the neutral complex [Au(NH₂OH)(OH)] in water (linear, singlet, ligand bound by 1 amine N, protonated at O on N; ligand, in any protonation state: hydroxylamine) was studied in ωB97M-V/SMD//B3LYP-D4 with no outer waters, where its highest occupied MO energy equals -9.547 eV, its LUMO energy level (E_LUMO, potentially a diffuse state) equals 1.064 eV, its solvation free energy (continuum model) equals -90.1 kJ/mol and its electric dipole moment (μ) equals 8.35 D.
The band of the O-H stretch of OH bonded to Si (one mode per cell) at the reacting site after the step Sn-O-H* + HfCl4 → Sn-O-HfCl3* + HCl (earlier: SnCl4 binds at O-H and loses Cl as HCl, then H2O replaces the grafted group's Cl with OH, releasing HCl (three times)) on α-cristobalite SiO2(101) with 4.9 single silanols per nm² (1.6 nm² cell) was studied in PBEsol (remark: such values missed their lab check in r2SCAN+rVV10; the product may have lower forms), where its harmonic normal-mode frequency equals 3641 cm-1.
Within HISS, S on Si's site with added H near the interface of pseudomorphic Si0.75Ge0.25 on Si(001) (in the silicon, 3.4 Å away from interface 1) (remark: one site in one model; not checked against measurements) is found to have a ΔE_rxn for passivation at EF = (EC + EV)/2 of Si₀.₇₅Ge₀.₂₅ (molecular H₂ reservoir, negative = exothermic) of -0.37 eV.
A Zn interstitial defect in rock-salt lead(II) selenide [#225] was studied in DD-RSH-CAM (remark: a further charge may be stable; a lower state may be missing; this method missed its lab check), where its highest stable defect charge state equals 2 e and its q_min (lowest stable charge state) equals 0.00 e.
an MFM capacitor at 0 V (ferroelectric: Pca21 Hf₀.₅Zr₀.₅O₂ (111), both electrodes: Ir (111)) (6 cation planes thick, ordered alloy, fcc Ir strained to fit the film, abrupt single-domain model, polarization counted from cubic fluorite, polarized from bottom to top, with one O vacancy just under cation plane 3 from the bottom (by its place in the cubic fluorite), on a site that is threefold in the bulk, one per 45 Å², neutral cell) was studied in PBEsol on r2SCAN+rVV10 geometries (remark: not checked against measurements; includes a local reversal of the film's polarization), where its uncorrected energy cost of creating a vacancy, taking O₂ at 0 K as the reference state equals 5.46 eV.
Within r2SCAN-D4//ωB97X-D3(BJ), the gas-phase reaction Hf(CH3O)(MeCp)2(CH3) + SiH3OSiOSiH3 → Hf(Si(CH3)(OSiH3)2)(CH3O)(MeCp)2 (second reactant: a molecular model of a twofold Si, which is a silylene; surface modeled: silica) (remark: not checked against measurements) is found to have a ΔHr(T = 298 K) of -193.4 kJ/mol.
Within DD-RSH-CAM, Sr on Ga's site in Ga7AlAs8 [F-43m] (an ordered alloy, on the 24g site with 4 As neighbours at a mean 2.46 Å) (remark: may be too deep; this method missed its lab check on levels) is found to have a ZPL energy for electron capture by the 0 charge state of 1.21 eV.
Al replacing Si next to Ti replacing Hf in hafnium orthosilicate [#141] (charge state +2, total spin 3/2, approximate point group C1) was studied in PBEsol on HSE06 geometries, where its total spin-up minus spin-down population of the Al atoms equals 0.00 electrons, its total spin-up minus spin-down population of the Hf atoms equals -0.04 electrons, its total spin-up minus spin-down population of the O atoms equals 3.08 electrons, its total spin-up minus spin-down population of the Si atoms equals -0.01 electrons and its total spin-up minus spin-down population of the Ti atoms equals -0.03 electrons.
Ag substituting for Ti at the (113) twin boundary in C54 TiSi2 (substituting for Ti 2.0 Å from the boundary plane, one solute atom per 0.72 nm², with a the shortest axis and c the longest) was studied in r2SCAN (remark: not checked against measurements), where its segregation energy relative to a substitutional site in bulk TiSi₂ (negative = favorable segregation) equals -0.35 eV.
A Cl atom (bonded to 3 Zr of the surface) of the adsorbed product of the step SiCl3* → SiCl2* + Cl* (earlier: Si2Cl6 dissociates at its bond to SiCl3; SiCl3 = trichlorosilyl) on bare m-ZrO₂(1̄11) surface (adsorbed at a surface density of 0.75 × 10¹⁴ per cm²) was studied in r2SCAN ΔSCF on r2SCAN+rVV10 geometries (remark: not checked against measurements; the product may have lower forms), where its EB(Cl 2p3/2) − EB(Cl 2p3/2, Cl bonded to Si in Si₂Cl₆ gas) equals -2.22 eV, its ΔBE_initial(Cl 2p3/2) vs. Cl bonded to Si in Si₂Cl₆(g) equals -0.68 eV and its final-state component ΔE_final of the Cl 2p3/2 shift from Cl bonded to Si in Si₂Cl₆ gas equals -1.54 eV.
Ge replacing Si in dipalladium silicide [#189] (energetically preferred site among the inequivalent ones) was studied in r2SCAN, where its Ge Bader charge equals 0.41 e, its Ge site moment, m(Ge) equals 0 μB, its relaxation volume ΔV_rel equals 2.9 Å³ and its d_min(Ge-Pd) equals 2.45 Å.
the gas-phase protolysis MoOCl3 + HN(CH3)2 → MoO(N(CH3)2)Cl2 + HCl was studied in ωB97X-D3(BJ), where its ΔSr(T = 298 K, P = 1 bar) equals -32.3 J/(mol K) and its zero-point energy correction to the reaction enthalpy equals -11.4 kJ/mol.
The ligand transfer F* + GeCl4 → Cl* + GeFCl3, which hands Cl to a top Ga atom (originally bonded to 5 F) on GaF3(01-12) at its fivefold site (2.01 nm² cell) was studied in r2SCAN+rVV10 (remark: the ligand ends on another atom), where its ΔE_ZPE for the reaction, from isolated reactants to isolated products equals 0.00 eV.
A Si dangling bond (backed by two Si and one Ge, a model of the Pb1 centre) with added F near the interface of SiO2 on Si0.75Ge0.25(001) strained to Si (1.0 Å into the Si0.75Ge0.25 from interface 1) was studied in HISS (remark: one site in one model; shallow levels aren't counted; a lower structure may be missing), where its equilibrium defect charge state across the full band gap of Si₀.₇₅Ge₀.₂₅ equals 0.00 e.
the reaction Ru(C6H6)(tmm)* → Ru(CH2C(CH)CH2)(C6H6)* + H* on Ru(0001) precovered with 10.1 H per nm² (1.59 nm² cell, tmm: trimethylenemethane) was studied in rev-vdW-DF2 (remark: this method missed its lab check on clean surfaces' barriers; the search may have missed a lower arrangement of the layer), where its barrier height from the adsorbed reactant to the transition state equals 0.61 eV and its ETS(covered) − ETS(clean), both relative to the gas phase equals 0.23 eV.
Within B3LYP-D4/C-PCM, TS2, oxidation of Ga-P by Cl₂ in water, cluster Ga(OH)₂(H₂O)-PH₂ (model of GaP) (3 further explicit waters, etchant at 1 mol/L, multistep oxidation; at this point: Ga-P breaks) is found to have an internuclear distance of the scissile Ga–P bond to the leaving group of 3.475 Å and an imaginary frequency magnitude of 50 cm-1.